formula	system	theory	remark	¹⁷O quadrupolar coupling constant C_Q [MHz]
amorphous InGaZnO4	O atom (bonded to 1 In and 2 Zn; 3.72 Å from the defect) at an O vacancy holding two H (charge 0; as two H on metals; the missing O was bonded to 2 In, 1 Ga and 1 Zn; nearest metals In at 2.1 Å, Zn at 2.2 Å, Ga at 2.3 Å, In at 2.6 Å and Zn at 3.0 Å)	LAK on r²SCAN geometries	such values missed their lab check; a learned potential made the glass	2.69